Calculated properties

| compound | symmetry | system | functional | remark | result |
|---|---|---|---|---|---|
| YPdAl | Pnma | r2SCAN structure, axes b < a < c | DFT-PBEsol | - | ρ₀λ product along a (constant mean free path approximation) 17.7 ×10⁻¹⁶ Ω m²; ρ₀λ product along b (constant mean free path approximation) 16.1 ×10⁻¹⁶ Ω m²; product of bulk resistivity and electron mean free path for current along c, with constant mean free path 25.9 ×10⁻¹⁶ Ω m²; resistivity times electron mean free path (same λ for all states, from the directional mean of the conductivity) 19.0 ×10⁻¹⁶ Ω m² |
| methylated amorphous SiO2 (a model of SiOCH), with 2.8 Si-CH3 and 1.4 OH per nm² | - | bis(tert-butylimido)bis(dimethylamido)molybdenum adsorbed, 1.45 nm² cell | transition-state theory on r²SCAN+rVV10 | not checked against measurements; one patch of a glass that a learned potential made; the slab may have a lower form | Arrhenius activation energy for molecular desorption (250 °C) 0.97 eV; base-10 logarithm of the Arrhenius A factor for non-dissociative desorption in s⁻¹ at 250 °C 20.2; decadic logarithm of the molecular desorption rate constant in s⁻¹ at 150 °C 8.6; decadic logarithm of the molecular desorption rate constant in s⁻¹ at 250 °C 10.8; decadic logarithm of the molecular desorption rate constant in s⁻¹ at 350 °C 12.3 |
| Ir/Re/Ir sandwich with fcc (111) leads and a 4-plane hcp Re(0001) spacer | - | bottom to top, strain up to 1%, close-packed rows parallel, leads aligned | LAK + Landauer transport | the same calculation in r2SCAN missed its lab check on sharp joins of pure metals; an idealized interface | AR 1.14 fΩ m²; electron reflection coefficient R (mean) 67.6 %; Landauer conductance per unit cross-sectional area 0.5928 ×10¹⁵ S/m² |
| amorphous In-Ga-Zn oxide (In:Ga:Zn = 1:3:6) | - | interstitial H (charge 0; as H on metal; nearest metals Zn at 1.7 Å, Zn at 1.7 Å, Ga at 2.8 Å, Zn at 2.8 Å and Zn at 3.1 Å) | DFT-r2SCAN | not checked against measurements; a learned potential made the glass; the structure isn't a minimum in HSE06; this form is never the stable one in HSE06 | rms width of the whole ESR spectrum from In, Ga and H hyperfine coupling 11.7 mT; standard deviation of the complete electron paramagnetic resonance line shape from hyperfine coupling to all indium, gallium and hydrogen nuclei but the single largest contributor 1.7 mT; spin participation ratio (as a fraction of a cell of about 150 atoms) 0.065 |
| elementary step RuH2(PF3)2* + * → RuH2(PF3)* + PF3* on Ru(0001) | - | - | harmonic transition-state theory on optB88-vdW//rev-vdW-DF2 | the same calculation in rev-vdW-DF2 missed its lab check on barriers; an earlier saddle may be higher | base-10 logarithm of the per-site reverse rate constant in s⁻¹ at 300 °C and unit coverages 8.5 |
| reduced-density amorphous InGaZnO4 (ρ = 5.53 g cm⁻³) | - | O atom (bonded to 1 In and 2 Ga; 3.32 Å from the defect) at interstitial H (charge +1; as a hydroxyl; nearest metals Ga at 2.3 Å, In at 2.8 Å, In at 2.9 Å, In at 3.2 Å and In at 3.3 Å) | LAK on r²SCAN geometries | such values missed their lab check; a learned potential made the glass | C_Q(¹⁷O) 4.41 MHz |
| hydroxylated monoclinic HfO2(-111), with 2.3 terminal OH and 2.3 bridging OH per nm² | - | C atom (bonded to 3 H and C; one of 2 alike) of intact adsorbed acetylacetone (enol), coverage 0.76 per nm² | r²SCAN ΔSCF on r²SCAN+rVV10 geometries | its lab check passed, but had no case like this; at best metastable, as a reacted form is lower; a bond of the surface opens | BE(C 1s) relative to E_vac of the surface prior to adsorption (single-line experimental calibration) 289.65 eV |
| amorphous Al2O3 with 7.2 F/nm² | - | reaction Al(CO)* + CO(g) → Al(CO)2* at a top Al atom (originally bonded to 2 O and 2 F), surface area of 1.11 nm² per cell | ωB97M-V//r²SCAN+rVV10 | not checked against measurements; a state may be metastable; one patch of a glass that a learned potential made; the surface is metastable, as it has a lower form | ΔE_uptake of the ligand 0.59 eV |
| bare β-Si3N4(0001) | - | surface Si atom (bonded to 3 N, and to Cl of the adsorbate; 0.3 Å below the adsorbate-free surface's top heavy atom; one of 3 alike) beside reacted AlCl3 (split into Al (on N) and 3 × Cl (on Si)), coverage 0.67 per nm² | r²SCAN ΔSCF on r²SCAN+rVV10 geometries | its lab check passed, but had no case like this; the surface is metastable, as it has a lower form; other products may be lower | BE(Si 2p3/2) relative to E_vac of the surface prior to adsorption (single-line experimental calibration) 107.74 eV; ΔEB(Si 2p3/2) relative to the substrate line 0.93 eV; initial-state component of the Si 2p3/2 binding energy shift with respect to the substrate line 0.92 eV; final-state contribution to the Si 2p3/2 core-level shift relative to the substrate peak 0.01 eV |
| indium zinc oxide (amorphous, 5 In per 1 Zn) | - | O atom (bonded to 2 In and 2 Zn; 3.80 Å from the defect) at an O vacancy (charge +2; the missing O was bonded to 3 In and 1 Zn; nearest metals Zn at 2.5 Å, In at 2.6 Å, In at 2.7 Å, In at 2.7 Å and In at 3.0 Å) | DFT-r2SCAN | not checked against measurements; a learned potential made the glass; without the cell's charged background, about 0.2 eV higher per unit of positive charge; with the core hole its sign may differ | initial-state chemical shift of the O 1s binding energy from its mean in the defect-free film 0.45 eV; initial-state O 1s core-level binding energy shift relative to the same atom in the defect-free structure 0.12 eV |
| reaction TiCpCl3* + H* → TiCl3* + CpH* on Al-terminated Al3Ti(110) | - | - | harmonic transition-state theory on rev-vdW-DF2 | this method missed its lab check on barriers; the path may rise further; a lower minimum lies just before the saddle; only an estimate, as no saddle converged | log10 of the site-normalized forward rate constant in s⁻¹ at unit coverages, 200 °C 12.2; log10 of the site-normalized forward rate constant in s⁻¹ at unit coverages, 300 °C 12.1; log10 of the site-normalized forward rate constant in s⁻¹ at unit coverages, 400 °C 12.0 |
| wurtzite AlN with 33.3% Y on the cation sublattice | - | (0001) monodomain film, in-plane biaxial strain +2%, a single quasi-random Al32Y16N48 configuration | r²SCAN+rVV10 | this method missed its lab check | effective d33 of a film clamped by its substrate, along the film normal 11.38 pm/V |
| gas-phase reaction CH3CH2OH + cyclo[OSiH2OSiH2] → CH3CH2OSiH2OSiH2OH | - | second reactant: a molecular model of a siloxane ring of two Si; surface modeled: silica | transition-state theory with Eckart tunneling on ωB97M-V//ωB97X-D3(BJ) | not checked against measurements | high-pressure-limit log₁₀(reaction efficiency per collision) at 100 °C -8.4; high-pressure-limit log₁₀(reaction efficiency per collision) at 200 °C -7.8; high-pressure-limit log₁₀(reaction efficiency per collision) at 300 °C -7.3; high-pressure-limit log₁₀(reaction efficiency per collision) at 400 °C -7.0 |
| stepped Rh(211) with one Rh atom at a depth of 2.2 Å replaced by In | - | - | rev-vdW-DF2 | - | height h of In above the top atoms of the bare surface -2.21 Å; shift of In from its lattice site 0.02 Å; nearest-neighbor In–Rh distance 2.68 Å; Bader effective charge of In 0.76 e; largest atomic displacement in the host lattice 0.09 Å |
| a single Ag adatom on Pt(111) | - | unreacted with the surface | r²SCAN+rVV10 | this method missed its lab check; the program warned about an electronic state | single-atom adsorption strength relative to the gas-phase atom (higher = more strongly bound) 3.06 eV |
| splitting of surface-bound Mo(NH2)(OH) into surface-bound MoO(NH2) and one hydrogen adatom on the (001) face of beta-Mo2N terminated by molybdenum and nitrogen | - | - | harmonic transition-state theory on r²SCAN+rVV10//rev-vdW-DF2 | the same calculation in rev-vdW-DF2 missed its lab check on barriers; the program warned about an electronic state | lg(k_fwd/s⁻¹) at 200 °C 6.0; lg(k_fwd/s⁻¹) at 300 °C 7.3; lg(k_fwd/s⁻¹) at 400 °C 8.2 |
| 8-formula-unit SrTiO3 perovskite supercell with 1 Mg substituted for Ti and 2 La for Sr | - | stress-free P1 structure, lowest-energy arrangement identified | DD-PBE0 on r²SCAN+rVV10 geometries | not checked against measurements | theoretical electronic band gap 3.66 eV |
| sinoite (Si2N2O) | - | point defect Cr_Si, ground-state structure at each charge state q | DD-r²SCAN | not checked against measurements | V_rel (q = -2, EF = VBM) 16.1 Å^3; relaxation volume in charge state -2 with the Fermi level at the conduction band minimum -4.1 Å^3 |
| one Ag atom on freestanding single-layer h-BN with an isolated N monovacancy | - | - | HSE06+rVV10 on r²SCAN+rVV10 geometries | the same calculation in r2SCAN+rVV10 missed its lab check | E_sheet + E_free atom − E_sheet+atom at the most stable site 2.02 eV; energy of the transition state for crossing the sheet, with the free atom as zero 1.60 eV; energy at the most stable site relative to an adatom on the pristine sheet -1.84 eV; ΔETS for passing through the sheet (ref. adatom on pristine sheet) 1.78 eV |
| (100) surface of β-ZrF4 | - | reaction Zr(acac)3* + F* + Sn(acac)2(g) → Zr(acac)4* + SnF(acac)(g) at a top Zr atom (originally bonded to 6 F), surface area of 1.54 nm² per cell | ωB97M-V//r²SCAN+rVV10 | not checked against measurements; a state may be metastable; crowded by its periodic images | ΔE_uptake of the ligand 0.49 eV |
| the gas-phase dissociative electron attachment e⁻ + HfHF → HfF⁻ + H | - | - | ωB97M-V//ωB97X-D3(BJ) | not checked against measurements; spin-contaminated | thermochemical threshold Eth(0 K) 2.66 eV |
| gaseous BH3(AsH3)⁺ | - | doublet, cation of: (arsine)trihydridoboron | ωB97X-D3(BJ) | - | zero-point energy 1.428 eV; lowest harmonic wavenumber ν̃_min 114 cm^-1; highest vibrational frequency in the harmonic approximation 2776 cm^-1 |
| Pca2₁ ZrO2 with Gd on 3.12% and Nb on 3.12% of the cation sites | - | at zero stress, single quasirandom Zr30GdNbO64 supercell without domain walls, tensor axes: 1 long axis, 3 along P (P = 0 in fluorite) | DFT-PBEsol | not checked against measurements | piezoelectric charge coefficient (d33) -2.6 pm/V; piezoelectric charge coefficient (d31) -2.9 pm/V; piezoelectric charge coefficient (d32) -3.0 pm/V; piezoelectric charge coefficient (d15) -3.3 pm/V; piezoelectric charge coefficient (d24) 10.2 pm/V; effective piezoelectric coefficient d33,f of a clamped film along c -4.56 pm/V |
| gas-phase reaction TiI4 + HF → TiFI3 + HI | - | - | ωB97M-V//PBE0-D3(BJ) | not checked against measurements; the barrier from the reactants' complex may be much higher | apparent enthalpy barrier of the single step at 298 K, relative to infinitely separated reactants 34.0 kJ mol⁻¹; Gibbs free energy of activation at 298 K and 1 bar (one step, relative to separated reactants) 71 kJ mol⁻¹; Gibbs free energy of activation at 500 K and 1 bar (one step, relative to separated reactants) 97 kJ mol⁻¹; Gibbs free energy of activation at 700 K and 1 bar (one step, relative to separated reactants) 122 kJ mol⁻¹ |
| cleavage of the B–O bond in the borosilicate glass model cluster B(OH)F–OSi(OH)3 by aqueous F⁻ | - | associative pathway, 3 additional explicit waters, etchant concentration 1 mol/L | DLPNO-CCSD(T)/CBS//B3LYP-D4 plus ωB97M-V/SMD solvation | this method missed its lab check; rough, as its top isn't a saddle | free energy of activation ΔG_act (25 °C, max. rise from reactants or any prior minimum) 97.8 kJ mol⁻¹; log10 of the per-bond transition state theory rate in s⁻¹ at 25 °C in 1 M etchant -4.3 |
| surface reaction NH3(ads) + O(ads) → NH2(ads) + OH(ads) on Ir(211) | - | - | rev-vdW-DF2 | not checked against measurements | reaction energy for separately adsorbed reactants and products -0.32 eV |
| the reaction SiOH* → OH* + Si* on W(110) | - | - | optB88-vdW//rev-vdW-DF2 | not checked against measurements | reaction energy for separately adsorbed reactants and products -0.14 eV |
| amorphous Al2O3 on amorphous SiO2 | - | Si atom (bonded to 3 O at 1.61 to 1.67 Å and 1 Si at 2.31 Å; 1.4 Å from the defect's centre; 0.8 Å into the amorphous SiO2 from the interface) at an O vacancy (charge 0; 1.7 Å into the amorphous SiO2 from the interface) in a stack | HSE06 ΔSCF | atoms' shifts narrowly missed their lab check; one small model of the interface; the frozen core made Si's shifts 12% too large in test molecules | Si 2p CLS vs. mean BE inside defect-free a-SiO2 -1.05 eV |
| the reaction Mo(Cp)* → Mo(cyclo[CCHCHCHCH])* + H* on Si-terminated tetragonal MoSi2(112) | - | - | r²SCAN+rVV10//rev-vdW-DF2 | the same calculation in rev-vdW-DF2 missed its lab check | energy barrier for the surface reaction from the adsorbed initial state 2.23 eV |
| surface reaction Ti(NH)Cl(ads) → Ti(HCl)N(ads) on TiN(100) with N/Ti termination | - | - | r²SCAN+rVV10//rev-vdW-DF2 | the same calculation in rev-vdW-DF2 missed its lab check; probably too high; no saddle, and the path may rise further; a reactant or product has no intact minimum | energy barrier of the proposed pathway from the adsorbed reactant 3.20 eV |
| Si–Cl bond scission in SiH3-Cl by F⁻(aq) | - | associative pathway, 3 additional explicit waters, etchant concentration 1 mol/L | PBE0-D3(BJ)/SMD//B3LYP-D4 | this method missed its lab check; no saddle was found, so a constrained structure stands in for it; in ωB97M-V/SMD it lies below a neighboring minimum, so is no barrier from that side | Gibbs energy of activation Δ‡G for TS1 measured from the isolated reactants (formation of the Si-F bond, 25 °C) 28.7 kJ mol⁻¹ |
| amorphous oxide with a metal composition of In:Ga:Zn = 1:1:2 | - | O atom (bonded to 1 Ga and 2 Zn; 2.81 Å from the defect) at an O vacancy holding one H (charge -1; as H on metal; the missing O was bonded to 1 In, 1 Ga and 2 Zn; nearest metals Zn at 2.0 Å, Ga at 2.0 Å, In at 2.1 Å, Zn at 2.3 Å and Zn at 3.4 Å) | HSE06 on r²SCAN geometries | such values missed their lab check; a learned potential made the glass; it may ionize in a larger cell; metals trap two of the electrons, and in HSE06 such forms are almost never as stable as charge +1 | C_Q(¹⁷O) 4.91 MHz |